Simulation summary

According to DFT-HSE06, NbTa2 [I4/mmm, tetragonal] (remark: doubtful: it includes the strain energy of another functional's geometry) has a formation energy of 0.00 eV per atom.

According to DFT-HSE06, D022 vanadium trialuminide [I4/mmm, tetragonal] (ε_biax = +1% in the (110) plane) has a lowest Γ-point phonon frequency excluding acoustic modes (imaginary reported as negative) of 220.1 cm^-1.

According to r2SCAN+D4+SOC, In3AlP4 [P-4m2] has an atomic volume of 24.1 Å^3/atom.

At the DFT-PBEsol level, PtB [P63/mmc] shows a calculated bandgap of 0.00 eV.